Computed values

1. bare W(110), MoCl5 adsorbed on a full inhibitor layer of trimethoxy(phenyl)silane (bound by SiPh(OMe)3 → SiC9H13O3* + ½ H2; 1.3 per nm²), less one molecule per cell,, 1.48 nm² cell: rev-vdW-DF2//r²SCAN+rVV10 (remark: not checked against measurements) adsorption energy for molecular (undissociated) adsorption, negative if favorable -6.26 eV
2. Cl-terminated Si(100)-(2×1), one Cl per dimer atom, etch step (*Si)SiCl3 + Cl(g) → *Si• + SiCl4(g) (Cl• breaking the last Si-Si back bond; once the site has reacted with 2 Cl2), 1.18 nm² surface cell: transition-state theory on RPBE//r²SCAN+rVV10 (remark: r2SCAN+rVV10 missed its lab check on barriers; includes the strain of a crowded layer; semilocal DFT tends to lower or remove radicals' barriers; without the halogen atom's spin-orbit coupling) log10 of the rate per empty site in s⁻¹ for gas-phase reactant at 1 Torr crossing the barrier at 25 °C -1.5, log10 of the rate per empty site in s⁻¹ for gas-phase reactant at 1 Torr crossing the barrier at 250 °C 1.0, log10 of the rate per empty site in s⁻¹ for gas-phase reactant at 1 Torr crossing the barrier at 600 °C 2.4